Calculated properties

gas-phase dissociative ionization e⁻ + In(NMe2)2 → In(NMe2)⁺ + NMe2 + 2 e⁻
functional: ωB97M-V//ωB97X-D3(BJ)
remark: not checked against measurements
thermochemical onset at 0 K: 7.44 eV

In-Ga-Zn oxide (amorphous, 1:1:4 metal atomic ratio), H atom (neighbours Ga at 1.56 Å (which has 3 O); nearest O at 2.71 and 2.82 Å) at an O vacancy holding one H (charge -1; as H on metal; the missing O was bonded to 1 Ga and 3 Zn; nearest metals Ga at 1.7 Å, Zn at 2.0 Å, Zn at 2.5 Å, Zn at 2.6 Å and Zn at 3.3 Å)
functional: LAK on r²SCAN geometries
remark: such values missed their lab check, which had only other elements; a learned potential made the glass; it may ionize in a larger cell; metals trap two of the electrons, and in HSE06 such forms are almost never as stable as charge +1; includes a lasting rearrangement of the glass
C_Q (e²qQ/h) of ²H: 0.080 MHz
electric field gradient asymmetry parameter: 0.09

the reaction cyclo[C(CF3)CHC(CF3)OSiO]* → SiOC(CF3)(CHC(CF3)(O))* on Ir(211)
functional: harmonic transition-state theory on RPBE//rev-vdW-DF2
log₁₀ of the forward rate constant k_f (s⁻¹) at 200 °C: 8.5
log₁₀ of the forward rate constant k_f (s⁻¹) at 300 °C: 9.2
log₁₀ of the forward rate constant k_f (s⁻¹) at 400 °C: 9.7
log10(k_−1/s⁻¹), reverse step, T = 300 °C: 9.9

an O vacancy in a stack of monoclinic HfO2(010) between W(110) electrodes with 5.6 more O per nm², 1.8 Å from the electrode's outer plane at interface 1, at a site bonded to 2 Hf + 2 W, 9.4×10¹³ per cm²
functional: LAK
remark: one site in one model; includes a wider rearrangement of the stack; not checked against measurements
formation energy with the electron reservoir at the electrode Fermi level and O2 molecules as the atomic reservoir: 4.61 eV
energy change on transferring O from this site to an interstitial site within the gate metal (negative if favorable): 5.26 eV
ΔE_seg of O from this site to the nearer interface (negative = favourable): 0.70 eV

the gas-phase dissociative ionization e⁻ + CH2=CMeCOOMe → CH3OC(O)CCH2 + CH3⁺ + 2 e⁻, parent molecule: methyl methacrylate
functional: ωB97M-V//ωB97X-D3(BJ)
thermochemical onset at 0 K: 14.09 eV

Gd-doped wurtzite AlN with Gd on 8.33% of cation sites, (0001) film, 0% biaxial strain, one Al44Gd4N48 SQS
functional: HSE06 on r²SCAN+rVV10 geometries
remark: this method missed its lab check; 4f levels left out
theoretical band gap (counting any defect levels): 4.82 eV

gaseous TeOF4⁺, doublet, cation of: tetrafluorooxotellurium
functional: ωB97X-D3(BJ)
net atomic charge of tellurium in the Hirshfeld scheme: 1.18 e
net atomic charge of oxygen in the Hirshfeld scheme: 0.04 e
lowest Hirshfeld (stockholder) charge at any one fluorine centre: -0.07 e
maximum Hirshfeld atomic charge q_max(F): -0.04 e
Hirshfeld atomic spin population of tellurium: 0.03
Hirshfeld atomic spin population of oxygen: 0.95

HfO2 (P2_1/c), shear along [-100] on (011) with the remaining stresses relaxed, baddeleyite cell with a < b < c and β = 100°
functional: r2SCAN
strain energy at 1.4% shear strain: 0.8 meV/atom
strain energy at 3.5% shear strain: 4.9 meV/atom
strain energy at 7% shear strain: 19.9 meV/atom
strain energy at 10.5% shear strain: 44.8 meV/atom
strain energy at 14% shear strain: 79.3 meV/atom
strain energy at 15.8% shear strain: 99.5 meV/atom

hexagonal wurtzite Al0.67Sc0.33N(0001) slab between the Ti-terminated (111) surfaces of two TiN electrodes shorted together, 8 cation planes thick, ordered alloy with zigzag chains of the rarer cation, rock-salt TiN strained to fit the film, single domain, with 1/3 N added for each outermost cation at its top interface, polarized away from the top interface
functional: r²SCAN+rVV10
remark: not checked against measurements; the electrode is strained by up to 5.6%; an interface reacted; carriers spilled into the film in r2SCAN+rVV10, so barriers and fields reflect a pinned band edge, not the interface
out-of-plane polarisation at the film centre normalised to the bulk value: 110 %

a-SiO2 with a surface OH coverage of 4.1 per nm², reaction O-[C5H13O2Si]* + Ru(EtCp)(dmpd) → O-Ru(EtCp)* + [C5H13O2Si]dmpd (Ru(EtCp)(dmpd) = (2,4-dimethylpentadienyl)(ethylcyclopentadienyl)ruthenium) at a full inhibitor layer of trimethoxy(propyl)silane (bound by Si(nPr)(OMe)3 + H* → SiC5H13O2* + CH4O; 2.8 per nm²), in-plane cell area 1.45 nm², pressure of the gas 10 Pa
functional: transition-state theory on HSE06-D3(BJ)//r²SCAN+rVV10
remark: not checked against measurements; a structure isn't fully relaxed; from a constrained structure, not a true saddle; one patch of a glass that a learned potential made; the final products' energy is unknown; the slab has a lower form; with estimated vibrations
log10 of the site-normalized net reaction rate in s⁻¹ at 150 °C, with competing channels neglected: -63.8
log10 of the site-normalized net reaction rate in s⁻¹ at 250 °C, with competing channels neglected: -52.0
log10 of the site-normalized net reaction rate in s⁻¹ at 350 °C, with competing channels neglected: -43.9

amorphous Si3N4 with 4.3 NH2 and 4.3 NH per nm², reaction [C6H3N3]H* + RuO4 → [C6H3N3]ORuO2(OH)* at a full inhibitor layer of benzotriazole (bound by benzotriazole + NH2* → C6H4N3* + NH3; 3.4 per nm²), 1.16 nm² cell
functional: HSE06-D3(BJ)//r²SCAN+rVV10
remark: not checked against measurements; its edge-sharing tetrahedra may be unusually reactive; one patch of a glass that a learned potential made; the slab has a lower form
saddle-point energy relative to the isolated reactants: 0.22 eV
activation barrier from the adsorbed state: 0.86 eV
reaction energy to the adsorbed products, relative to the separated reactants: -2.23 eV

O2 as a molecular interstitial in an amorphous oxide with cation composition In:Zn = 2:1, site by a void, relaxed structure for q = 0: triplet O2, zero metal coordination on each O
functional: HISS
remark: a learned potential made the glass; not checked against measurements, and a related check on crystals missed; one site in one model
effective two-electron correlation energy (U_eff): 1.04 eV

aqueous oxidation of the Si-Si bond of Si(OH)3-SiH3 (a cluster model of silicon) by H2O2 with F⁻, 3 further explicit waters, etchant at 1 mol/L, its parts already together, an alternative to the lowest path found, multistep oxidation
functional: PBE0-D3(BJ)/SMD//B3LYP-D4
remark: this method missed its lab check
ΔG‡ at 25 °C (maximum rise in G from the reactants or any prior minimum): 68.8 kJ mol⁻¹

B-O bond-breaking reaction of water with the borosilicate glass model B(OH)2-OSi(OH)3 in aqueous solution (aided by HF), 3 additional explicit water molecules, 1 M etchant, associative mechanism
functional: LC-ωPBE-D3(BJ)/SMD//B3LYP-D4
remark: this method missed its lab check; the change with temperature is unreliable
log10 of the Eyring rate constant per bond (s⁻¹) at 80 °C and 1 M etchant: 2.7

Si(001)-(2×1)-H surface, one Ge atom located just below the surface reaction site, reaction Ge2H6(g) + H* → GeH3* + GeH4(g) (exchange with a surface group; the molecule's Ge atom gives one of its own H atoms to the leaving group, and takes the surface's) at a surface Si atom, 2.36 nm² surface cell
functional: ωB97M-V//r²SCAN+rVV10 with a CCSD(T) cluster correction
remark: not checked against measurements
E_ads of the unreacted molecule (negative = bound): -0.47 eV
energy of the separated products relative to the separated reactants: -0.18 eV
reaction energy from separated reactants to adsorbed products, before desorption: -0.35 eV
ΔE_des of the gaseous product: 0.17 eV

gaseous SnH2(CO)
functional: PBE0-D3(BJ)
dipole moment μ: 0.92 D
highest occupied molecular orbital (HOMO) energy: -6.57 eV
theoretical ε_LUMO − ε_HOMO: 4.76 eV
ZPVE: 48.2 kJ mol⁻¹
standard molar entropy S°_m(298 K): 306 J/(mol K)
harmonic wavenumber of the strongest infrared band: 1719 cm^-1